{"formula": "Na2Be2Ni7ScAl12O36", "sg": "P1", "xc": "DFT (r2SCAN)", "remark": "the magnetic order is undecided", "net spin moment [μ_B/atom]": 0.02}
{"formula": "K3SmSb2", "sg": "Ia-3", "xc": "r²SCAN+rVV10", "remark": "4f moments left out", "net spin moment [μ_B/atom]": 0.00}
{"formula": "V6InSn", "sg": "P4/mmm", "xc": "DFT (r2SCAN)", "net spin moment [μ_B/atom]": 0.00}
{"formula": "ZnCo3Fe8O16", "sg": "R3m", "xc": "r²SCAN+U", "net spin moment [μ_B/atom]": 1.11}
{"formula": "Be4MnO5", "sg": "Pmn21", "xc": "r²SCAN+U", "net spin moment [μ_B/atom]": 0.00}
{"formula": "Lu2Ta3ReRu9Sn5", "sg": "I-4m2", "xc": "DFT (r2SCAN)", "net spin moment [μ_B/atom]": 0.00}
{"formula": "NiVO(AsO4)", "sg": "C2/c", "xc": "r²SCAN+U", "remark": "the magnetic order is undecided", "net spin moment [μ_B/atom]": 0.50}
{"formula": "L12 CrPt3", "xc": "DFT (r2SCAN)", "remark": "the magnetic order is undecided", "net spin moment [μ_B/atom]": 0.00, "experiment": "saturation moment per atom = 0.545 μB (Cu3Au type, 0 K, ordered state)"}